First-principles data

Compound  Functional  Remark  Work of separation W_sep [J/m^2]
orthorhombic V3B4(112)/hexagonal CaAgAs(0001) interface, lattice match 2  r²SCAN+rVV10  this method failed a lab check: work of separation  1.35